First-principles data

When the (110) surface of Fe3Al2B2 (space group Cmmm) (11.4 Å film) is calculated with optB88-vdW, the magnetic moment per atom is 0.40 μB per atom.